{"formula": "Ce-Pd-Hg compound CePdHg", "sg": "P6̄2m", "xc": "DFT-r2SCAN", "remark": "the magnetic order is undecided", "net magnetic moment [μB per atom]": 0.39}
{"formula": "La2GeTe4", "sg": "C2/m", "xc": "r2SCAN+rVV10", "net magnetic moment [μB per atom]": 0.00}
{"formula": "Y4P3", "sg": "R-3m", "xc": "rev-vdW-DF2", "formation energy [eV per atom]": -1.46}
{"formula": "Zr8C5", "sg": "R-3m", "xc": "DFT-r2SCAN", "width of the hyperbolic range of photon energy [eV]": 0.00, "chroma C*": 6, "lightness L*": 70, "redness a*": 4, "yellowness b*": 4, "least plasma energy over polarisations [eV]": 2.00}
{"formula": "magnesium indium tantalum oxide (Mg₂InTaO₆)", "sg": "R3", "case": "(011̄5) surface plane", "xc": "DFT-r2SCAN", "remark": "may be polar", "surface energy [J/m²]": 1.60}
{"formula": "yttrium zirconium nitride (Y₅ZrN₆)", "sg": "C2/m", "xc": "DFT-r2SCAN", "share of the positive part of the expansion at 300 K that modes with a negative Grüneisen parameter cancel, by r2SCAN [%]": 0.00, "mean linear thermal expansion at 300 K in the full quasi-harmonic approximation by r2SCAN [10⁻⁶/K]": 8.2}
{"formula": "rubidium zinc chloride (Rb₂ZnCl₄)", "sg": "Pnma", "xc": "DFT-r2SCAN", "density [g/cm³]": 2.93, "energy above competing phases [meV/atom]": -16, "cohesive energy [eV/atom]": 3.11}
{"formula": "Gd₂ICl₅", "sg": "Amm2", "xc": "DFT-r2SCAN", "volume [Å³ per atom]": 28.6}